First-principles data

Formula & Symmetry & System & Functional & Remark & Result & measured \\
\hline
cubic platinum (465) surface & Fm-3m, no. 225 & off-cut from (111), not reconstructed & r2SCAN+rVV10 on rescaled PBEsol geometries & not checked against measurements; run without spin, though a magnetic state lies lower & surface energy γ 2.15 J m⁻² & Pt (Fm-3m): mean surface energy 2.28 J/m² (polycrystal) \\
TaC & Fm-3m & free-standing 0.64 nm thick (111) film, 5 atomic layers, both faces Ta-terminated, 300 K, current along [10-1] & RPBE on rescaled r2SCAN geometries & not checked against measurements & ballistic conductance per unit width at E − E$_{F}$ = -0.2 eV 8.97 G₀/nm; ballistic conductance per unit width at E − E$_{F}$ = -0.1 eV 8.96 G₀/nm; ballistic conductance per unit width at E − E$_{F}$ = +0.1 eV 6.00 G₀/nm; ballistic conductance per unit width at E − E$_{F}$ = +0.2 eV 5.79 G₀/nm & - \\
In-Ga-Zn oxide (amorphous, 3:2:1 metal atomic ratio) & - & O atom (bonded to 1 In and 2 Ga; 2.15 Å from the defect) at interstitial H (charge +1; as a hydroxyl; nearest metals In at 2.5 Å, In at 2.5 Å, In at 2.6 Å, In at 3.1 Å and Ga at 3.3 Å) & DFT-r2SCAN & not checked against measurements; a learned potential made the glass; without the cell's charged background, about 0.2 eV higher per unit of positive charge; with the core hole its sign may differ & initial-state O 1s core-level shift (CLS) from the mean O binding energy in the defect-free film 0.13 eV; initial-state contribution to the O 1s binding energy shift, referenced to the same atom with no defect present 0.10 eV & - \\
initially bare cubic TaN(100), after adsorbing 20.8 H per nm² & - & removal of one surface atom as NH3(g), 0.77 nm² cell & rev-vdW-DF2//r2SCAN+rVV10 & not checked against measurements; a rebuilt layer, which a real surface needn't reach; an upper bound; r2SCAN+rVV10's magnetism here may be an artefact; the slab may be too thin; the starting surface has a lower form & lowest-energy removal cost among the sites examined, any ligands taken off the surface 4.67 eV & - \\
β-Mo$_{2}$N, clean (001) surface & - & ordered monolayer of the carboxylic acid C9H18O2 (R-COOH → RCOO* + ½ H2, R = octyl), Γ = 3.69 molecules nm⁻², 2/cell & rev-vdW-DF2 & this kind of calculation missed its lab check; r2SCAN+rVV10's magnetism here may be an artefact & monolayer thickness (top atom of the uncoated surface to top atom of the molecules, excluding H) 9.5 Å & - \\
gaseous Mg(NHMe)(NEtMe) & - & name: (ethylmethylamido)(methylamido)magnesium & ωB97M-V without VV10//ωB97X-D3(BJ) & not checked against measurements & mean static electronic polarizability volume α′ 14.2 Å³ & - \\
gas-phase dissociative ionization e⁻ + Ru(acac)2(cod) → Ru(acac)(cod) + acac⁺ (rearranged) + 2 e⁻ & - & acac: acetylacetonato, cod: 1,5-cyclooctadiene & PBE0-D3(BJ)//ωB97X-D3(BJ) & not checked against measurements & thermochemical threshold at 0 K 11.12 eV & - \\
an extra La atom in amorphous MgSiO3 & - & charge +3, mean over cells & HSE06 on r2SCAN geometries & not checked against measurements; a learned potential made the glass; a lower path may be missing & ΔE‡ for 10 Å migration from the lowest-energy site 3.80 eV & - \\